* Ag2CuAl2 (space group Immm), +1% biaxial strain in the (001) plane: DFT (PBE) longest distance from Al to its first shell of neighbours 3.011 Å, strain normal to the (001) plane -0.656 %
* SrPbSe2 (space group R-3m, #166), lattice fixed to that of CaPbSe2: DFT (PBEsol) mean distance to the nearest neighbour 3.004 Å, mean distance from the Sr site to its 6 nearest neighbours 3.002 Å
* CuGaSSe (space group Pmm2, #25), under biaxial strain of +2% in the (001) plane: PBE+D3 computed band gap 0.00 eV [observed: unstrained CuGaSSe (I-42d): optical gap = 1.92 eV (absorption)]
* MgYGaSnN4 (space group Pm, #6): DFT (LDA) mean electron effective mass 0.19 electron masses
* Ga5AlP2As4 (space group R3, #146), external pressure of 4 GPa: DFT (PBEsol) hole mass (harmonic mean over directions) 0.214 m_e
* SnSSe (space group C2/m, #12): PBE+D3 volume 24.9 Å³ per atom
* Y2ScInN4 (space group R3m), -0.5% biaxial strain in the (11-20) plane: DFT (PBE) volume 13.4 Å³ per atom
* B2AsSb (space group R3m, #160): DFT (PBEsol) formation energy 0.24 eV per atom